Computed values

| formula | symmetry | system | theory | remark | result |
|---|---|---|---|---|---|
| 4H-SiC | P63mc | As on Si's site next to Ti on Si's site, 4H polytype, charge 0, spin 1/2, on the hexagonal site of Si and the quasi-cubic site of Si, about Cs symmetry | DD-PBE0 on HSE06 geometries | - | N↑ − N↓ summed over all As atoms 0.03 electrons; N↑ − N↓ summed over all C atoms 0.11 electrons; N↑ − N↓ summed over all Si atoms 0.11 electrons; N↑ − N↓ summed over all Ti atoms 0.75 electrons |
| added Ru atom in a-TiSi$_2$O$_6$ | - | charge +2, mean over cells | DFT-r2SCAN | not checked against measurements; a learned potential made the glass | migration barrier over 10 Å from the lowest-energy site 2.10 eV |